We ran HSE06 on r2SCAN geometries on a Ga atom (neighbours O at 1.83, 1.83, 1.91, 2.06 and 2.12 Å; nearest metal Ga at 3.11 Å; 5.07 Å from the defect) at an O vacancy holding one H (charge 0; as H on metal; the missing O was bonded to 3 Ga; nearest metals Ga at 1.6 Å, Ga at 2.0 Å, Ga at 2.1 Å, Ga at 3.3 Å and Ga at 3.4 Å) in Ga2O3 in the amorphous phase (remark: not checked against measurements; a learned potential made the glass; this method's Ga and In couplings were 30 to 70% too small in two measured radicals; the isotropic part lacks core polarization; this form is never the stable one in HSE06) and found that its isotropic ⁶⁹Ga hyperfine coupling is 68.1 MHz, its principal ⁶⁹Ga hyperfine value (smallest in size) is 65.9 MHz, its principal ⁶⁹Ga hyperfine value (middle in size) is 66.1 MHz and its principal ⁶⁹Ga hyperfine value (largest in size) is 72.4 MHz.

When a Ga atom (neighbours O at 1.81, 1.82, 1.83 and 1.92 Å; nearest metal Ga at 2.87 Å; 3.07 Å from the defect) at an O vacancy (charge +1; the missing O was bonded to 2 Ga and 1 Zn; nearest metals Ga at 1.9 Å, Ga at 1.9 Å, Zn at 2.6 Å, Ga at 3.1 Å and Ga at 3.3 Å) in amorphous Ga-Zn-O with Ga:Zn = 5:1 is calculated with LAK on r2SCAN geometries (remark: not checked against measurements; a learned potential made the glass; the isotropic part lacks core polarization; this form is never the stable one in HSE06), the isotropic ⁶⁹Ga hyperfine coupling is -35.5 MHz, the principal ⁶⁹Ga hyperfine value (smallest in size) is -34.5 MHz, the principal ⁶⁹Ga hyperfine value (middle in size) is -35.2 MHz and the principal ⁶⁹Ga hyperfine value (largest in size) is -36.7 MHz.

We ran LAK on r2SCAN geometries on a Ga atom (neighbours O at 1.81, 1.84, 1.89 and 1.91 Å; nearest metal Ga at 3.01 Å; 6.8 Å from the defect) at an O vacancy holding one H (charge 0; as H on metal; the missing O was bonded to 1 In and 2 Ga; nearest metals Ga at 1.6 Å, In at 2.1 Å, Ga at 2.4 Å, In at 3.5 Å and Zn at 3.5 Å) in low-density a-InGaZnO4 model with ρ = 5.53 g·cm⁻³ (remark: not checked against measurements; a learned potential made the glass; the isotropic part lacks core polarization; this form is never the stable one in HSE06) and found that its isotropic ⁶⁹Ga hyperfine coupling is 34.9 MHz, its principal ⁶⁹Ga hyperfine value (smallest in size) is 31.5 MHz, its principal ⁶⁹Ga hyperfine value (middle in size) is 32.2 MHz and its principal ⁶⁹Ga hyperfine value (largest in size) is 40.9 MHz.